Within DFT-r2SCAN, a neutral missing Pt atom (4-fold site) in AgPt3La2Ge4 (P-4m2) (simulation box of 30 atoms) is found to have an electronic density of states near the Fermi level (within about 0.4 eV) of 0.408 states/eV per atom.
Ni2Cu2Au5 (Imm2) was studied in DFT-r2SCAN, where its electronic density of states near the Fermi level (within about 0.4 eV) equals 0.651 states/eV per atom.
A Ru-for-Ir substitution in Al2PtCo2IrMn2 (P-4m2) (substitution level 1/4) was studied in DFT (LDA), where its electronic density of states near the Fermi level (within about 0.4 eV) equals 0.496 states/eV per atom, its spin polarization near the Fermi level equals 57.67 %, its net spin magnetisation per cell equals 34.94 Bohr magnetons and its maximum site-projected spin moment equals 3.177 Bohr magnetons.
Within optB88-vdW, Cr substituting for W in W2B (I4/mcm) (1 in 16) is found to have an electronic density of states near the Fermi level (within about 0.4 eV) of 0.572 states/eV per atom.
A Cd-for-Si substitution in B20 NiSi (P2_13) (substitution level 1/16) was studied in DFT-PBEsol, where its electronic density of states near the Fermi level (within about 0.4 eV) equals 0.335 states/eV per atom.
VKF2Cl2 (P4/mmm) was studied in N12, where its electronic density of states near the Fermi level (within about 0.4 eV) equals 0.456 states/eV per atom, its spin polarization near the Fermi level equals 99.95 % and its maximum site-projected spin moment equals 1.819 Bohr magnetons.
Within HISS+SOC, a Si-for-Al substitution (site 2 of 3) in Al3InN2P2 (P3m1) (substitution level 1/12) is found to have an electronic density of states near the Fermi level (within about 0.4 eV) of 0.100 states/eV per atom.
Within DFT-r2SCAN, Cd substituting for Al (site 6 of 10) in AgAl5 (P3m1) (1 in 40) is found to have an electronic density of states near the Fermi level (within about 0.4 eV) of 0.341 states/eV per atom.